Experiment gives unstrained ZrN (Fm-3m) an electron–phonon coupling constant of 0.67. We ran PBEsol on cubic zirconium nitride (+1.6% (110) biaxial strain, out-of-plane dimension fixed) and found that its electron-phonon coupling constant λ is 0.743 and its electrons' mean free path at 300 K is 5.334 nm.

When anti-ThCr2Si2-type La₂BiO₂ (-1.6% (001) biaxial strain) is calculated with HSE06, the volume is 23.1 Å³/atom.